compound, symmetry, system, method, remark, result
a-InGaZnO₄ cooled at a rate of 3 × 10¹² K/s, -, "O atom (bonded to 3 In; 2.83 Å from the defect) at an O vacancy (charge 0; the missing O was bonded to 2 In and 1 Ga; nearest metals Ga at 1.6 Å, In at 1.8 Å, In at 2.4 Å, Ga at 3.3 Å and Zn at 3.4 Å)", HSE06 on r2SCAN geometries, such values missed their lab check; a learned potential made the glass, ¹⁷O quadrupole coupling constant (C_Q) 4.15 MHz
"dimerized Si(100) (2×1) with a monolayer of H, one on each dimer atom", -, "surface Si atom (bonded to H and 2 Si, and to C of the adsorbate; 0.1 Å above the adsorbate-free surface's top heavy atom) beside reacted GaMe3 (split into C2H6Ga (on Si) and CH3 (on Si)), coverage 0.85 per nm²", r2SCAN ΔSCF on r2SCAN+rVV10 geometries, "its lab check passed, but had no case like this; other products may be lower", "Si 2p3/2 binding energy (referenced to the vacuum level of the adsorbate-free surface, calibrated to one measured line) 104.40 eV; XPS chemical shift of Si 2p3/2 from the substrate component 0.55 eV; Si 2p3/2 initial-state shift vs. the substrate line 0.08 eV; Si 2p3/2 XPS shift due to final-state effects, measured from the substrate's own peak 0.47 eV"
hafnia, Pca2₁, "complex of a N-on-O substitution and a vacancy on the O sublattice, charge 0, spin 1/2, on the O site with 3 Hf at a mean 2.10 Å and the O site with 4 Hf at a mean 2.18 Å, about C1 symmetry, nucleus: N with 4 Hf at 2.07 to 2.21 Å, part of the defect, 4.47 Å from the atom with the most spin", r2SCAN on HSE06 geometries, "the electron may be partly the host's own; the sign means little, as η is near 1", ¹⁴N nuclear quadrupole coupling constant -0.77 MHz
TiRuSi, Ima2, "r2SCAN structure, axes c < a < b", DFT (PBEsol), -, G/A (ballistic) across (111) 0.244 ×10¹⁵ S/m²
breaking of the silicon-silicon bond in Si(SiH₃)F₂-SiH₃ (a molecular model of silicon) by HCl under aqueous conditions, -, "3 further explicit waters, etchant at 1 mol/L, its parts already together, associative path", ωB97M-V/C-PCM//B3LYP-D4, this method missed its lab check; the change with temperature is unreliable, per-bond log10 TST rate (rate in s⁻¹) for 1 M preassociated etchant at T = 80 °C -6.7
gas-phase dissociative ionization e⁻ + InH(OtBu) → InH⁺ + OtBu + 2 e⁻, -, -, CCSD(T)//ωB97X-D3(BJ), not checked against measurements, thermochemical threshold at 0 K 10.01 eV
hydroxylated α-Al₂O₃(0001) (15.3 bridging OH/nm²), -, "ordered monolayer of the silanetriol C4H12O3Si (O-H* + R-Si(OH)3 → O-Si(OH)2R* + H2O, R = butyl), 5.11 molecules per nm², 1 per cell", rev-vdW-DF2, this kind of calculation missed its lab check; such tilts were far too large; the silanes aren't cross-linked, tail-group tilt (from surface normal) 8 degrees
amorphous In-Ga-Zn oxide (In:Ga:Zn = 2:1:1), -, nearest metal to an H on metal at an O vacancy holding two H (charge 0), HSE06 ΔSCF on r2SCAN geometries, not checked against measurements; a learned potential made the glass; some sites include a lasting rearrangement of the glass, In 3d BE shift vs. the defect-free film's In mean (highest of 5 sites occupied by In) 0.68 eV; 1-sigma scatter of the In 3d core-electron binding energy shift (ΔCEBE) across 5 sites where the atom concerned is indium 0.22 eV
amorphous SiO₂ with 4.1 OH/nm², -, "reaction [CHO2]* + MoCl5 → Cl* + [CHO2]MoCl4 at a full inhibitor layer of HCOOH (bound by HCOOH + OH* → CHO2* + H2O; 4.1 per nm²), less one molecule per cell,, 1.45 nm² cell, gas at 10 Pa", transition-state theory on rev-vdW-DF2//r2SCAN+rVV10, not checked against measurements; a higher saddle may lie on the way; an unconfirmed saddle; one patch of a glass that a learned potential made; the slab has a lower form; with estimated vibrations, "Arrhenius activation energy at 400 °C, relative to the adsorbed state 1.18 eV; base-10 logarithm of the unimolecular rate constant from the adsorbed state in s⁻¹ at 400 °C 3.8; log10(k_−1/s⁻¹) for the reverse step at 400 °C 8.7; log10 of the reaction probability at 400 °C -8.3"
"Ce-doped m-Hf₀.₅Zr₀.₅O₂ (P21/c), 12.5 cat% Ce", -, "stress-free, one quasi-random Hf14Zr14Ce4O64 cell", r2SCAN+rVV10, -, effective coordination number of Ce 6.7; mean bond length around Ce 2.254 angstrom; effective coordination number of Hf 6.7; mean bond length around Hf 2.133 angstrom; effective coordination number of Zr 6.7; mean bond length around Zr 2.146 angstrom
an isolated pair of neutral Na and Nb atoms, -, "lowest electronic state found, spin-unrestricted", scalar-relativistic Hartree-Fock, unlike r2SCAN's, number of excess majority-spin electrons at a distance of 2 Å 4; number of excess majority-spin electrons at a distance of 2.2 Å 4; number of excess majority-spin electrons at a distance of 2.4 Å 4
gallium(III) nitride, P6₃mc, "slip by 1/3[-12-10] on (10-10), between atomic planes 1.84 Å apart, with 10×10²⁰ free holes per cm³", LDA on r2SCAN geometries, not checked against measurements, unstable SFE with out-of-plane relaxation only 2460 mJ/m²
gaseous [LiH]2, -, name: lithium hydride dimer, binary-encounter-Bethe (BEB) theory on Hartree-Fock orbitals with an ωB97M-V threshold, not checked against measurements, electron collisional ionisation rate coefficient in a Maxwellian plasma with kT_e = 2 eV 7.3e-16 m³/s; electron collisional ionisation rate coefficient in a Maxwellian plasma with kT_e = 3 eV 4.1e-15 m³/s; electron collisional ionisation rate coefficient in a Maxwellian plasma with kT_e = 5 eV 1.8e-14 m³/s; electron collisional ionisation rate coefficient in a Maxwellian plasma with kT_e = 10 eV 6.3e-14 m³/s
amorphous HfO₂ capacitor with TiN(001) electrodes, -, O atom (bonded to 1 Al at 1.86 Å and 2 Hf at 2.02 to 2.14 Å; bonded to the added Al; 2.1 Å into the amorphous HfO2 from the electrode's outer plane) at Al on Ti's site (0.3 Å outside the electrode's outer plane) in a stack, r2SCAN ΔSCF, "atoms' shifts narrowly missed their lab check; one small model of the interface; the stack has a lower, rebuilt form", O 1s core-level shift (CLS) referenced to the same atom in the defect-free cell 0.41 eV
gas-phase ion-pair formation e⁻ + BMe2(OAc) → BMe2⁺ + OAc⁻ + e⁻, -, -, B2GP-PLYP-D3(BJ)//ωB97X-D3(BJ), not checked against measurements, thermochemical threshold at 0 K 8.44 eV
amorphous SiBCN with 8 at.% H (Si₂₈B₂₄N₅₄C₈H₁₀ model), -, "one CH4 molecule, at one cell's lowest site, centred 2.84 Å from the nearest atom of the undisturbed glass, closest contact H to H 2.43 Å", PBE0-D3(BJ) on r2SCAN+rVV10 geometries, "not checked against measurements; the glass is a bond-switching model; for the intact gas, which may also react with the glass", "insertion energy (from the gas phase, negative when bound) -0.41 eV"
amorphous Si3N4 with 4.3 NH2 and 4.3 NH per nm², -, "MoOF4 adsorbed, 1.16 nm² cell", transition-state theory on optB88-vdW//r2SCAN+rVV10, not checked against measurements; an electron probably moves on adsorption; one patch of a glass that a learned potential made; the slab has a lower form, activation energy of non-dissociative desorption at 250 °C (Arrhenius) 1.41 eV; common logarithm of k_des in s⁻¹ for the molecularly adsorbed species leaving intact at 150 °C 0.3; common logarithm of k_des in s⁻¹ for the molecularly adsorbed species leaving intact at 250 °C 3.5; common logarithm of k_des in s⁻¹ for the molecularly adsorbed species leaving intact at 350 °C 5.7; common logarithm of k_des in s⁻¹ for the molecularly adsorbed species leaving intact at 450 °C 7.2
gaseous CF3SF5, -, name: trifluoromethylsulfur pentafluoride, ωB97X-D3(BJ), -, zero-point energy E_ZP 0.903 eV
layered hexagonal (held flat) AlN with Zn on 8.33% of the cation sites and Si on 8.33% of the cation sites, -, "clamped to the wurtzite phase's (0001) plane at +2% biaxial strain, one quasi-random Al40Zn4Si4N48 cell", r2SCAN+rVV10, -, effective coordination number of Al 3.9; mean bond length around Al 1.868 angstrom; effective coordination number of Zn 3.7; mean bond length around Zn 1.947 angstrom; effective coordination number of Si 3.9; mean bond length around Si 1.777 angstrom
gas-phase reaction of Ru(CO)₄ with H₂O giving the oxidative-addition product RuH(OH)(CO)₄, -, -, PW6B95-D3(BJ)//ωB97X-D3(BJ), the same calculation in ωB97M-V missed its lab check on transition metals' reaction enthalpies, enthalpy of reaction at 298 K -13.8 kJ mol⁻¹
free pair of neutral nitrogen and calcium atoms, -, "lowest electronic state found, relative to the separate atoms", scalar-relativistic MP2, not checked against measurements; the basis may hold a barely bound electron too tightly, pair interaction energy at an interatomic distance of 0.5 Å 384.0 eV
the reaction CHCHC* → CHC* + CH* on Co/Si-terminated CoSi(100) precovered with 16.2 Si per nm², -, 1.17 nm² cell, harmonic transition-state theory on r2SCAN+rVV10//rev-vdW-DF2, "the same calculation in rev-vdW-DF2 missed its lab check on clean surfaces' barriers; the surface itself rearranges; the layer rearranges into a lower form than its reference; the layer is metastable; only an estimate, as no saddle converged; the slab's lower magnetic state isn't used", "log10 of the forward rate coefficient in s⁻¹ at 200 °C -2.6; log10 of the forward rate coefficient in s⁻¹ at 300 °C 0.2; log10 of the forward rate coefficient in s⁻¹ at 400 °C 2.1; log10 of the reverse rate constant in s⁻¹ at 300 °C, per site at unit coverages -7.7"
gas-phase oxidative addition Ir(C2H4)Cp + CH3CH2I → Ir(C2H4)(C2H5)CpI, -, -, ωB97X-D3(BJ), -, net atomic charge of Ir in the product from Hirshfeld population analysis 0.22 e
TiSi2, Fddd, Sn on Ti's site, PBEsol on r2SCAN geometries, not checked against measurements, solution energy of Sn relative to bulk Sn and bulk Ti 4.62 eV